DFT results

Ca3PBr3 [Pm-3m], Cu substitutional on Ca (CuCa), x_Cu = 4.76%; r²SCAN; total magnetization of the cell 1 μB
Zr2NbMoS8 [Imm2]; rMS-RPBEl; electronic DOS in a window of about ±0.4 eV centered on the Fermi energy 0.298 states/eV per atom
Ba5Bi2O2 (010) [C2/m], slab thickness = 5.5 Å; GGA-PBEsol; surface energy 0.38 J/m^2
Li6TaNb4VCo6Al6 [P1]; GGA-PBEsol; B0 137 GPa
TiAl3-type TaPd3, Rh substitutional on Ta (RhTa), on 1 of 9 sublattice sites; MS1; electronic DOS in a window of about ±0.4 eV centered on the Fermi energy 0.440 states/eV per atom
WSTe [R3m], sheet, 1 layer; LDA (remark: doubtful); CBM depth below vacuum 4.67 eV
Ag2CuAsO4 [P1], Hg substitutional on Ag (HgAg) (8-fold site), on 1 of 10 sublattice sites; GGA-PBEsol; energy of substitution -0.05 eV
LiLa2FeO6 [R-3], Be substitutional on Fe (BeFe), on 1 of 4 sublattice sites; GGA-PBEsol (remark: not the ground state; doubtful: the cell isn't fully relaxed); energy of substitution 3.08 eV
Hf3Ta2S2Se8 [P1]; HSE06+D3(BJ); electronic DOS in a window of about ±0.4 eV centered on the Fermi energy 0.214 states/eV per atom
Cd3Hg2Se5 [Cm], Te substitutional on Se (TeSe) (site 3 of 5), on 1 of 15 sublattice sites; GGA-PBEsol; energy of substitution 0.37 eV
Pb8Te, (001) film, about 10 Å thick, with Ge for the outermost Pb; r²SCAN; electron work function 4.62 eV
Zr2Pd9Ge [P4/mmm], neutral Zr on the Pd site (ZrPd) (site 4 of 4), 24-atom host supercell; r²SCAN; electronic DOS in a window of about ±0.4 eV centered on the Fermi energy 0.345 states/eV per atom